Within LDA, MoV<sub>2</sub>Si<sub>2</sub> (P4/mbm, tetragonal) is found to have a calculated band gap of 0.0 eV. Cs<sub>2</sub>PoCl<sub>2</sub>Br<sub>4</sub> (I4/mmm, tetragonal) was studied in GGA-PBEsol, where its calculated widest DOS gap near the Fermi level E<sub>F</sub> equals 2.570 eV and its calculated highest occupied to lowest unoccupied eigenvalue gap equals 2.570 eV.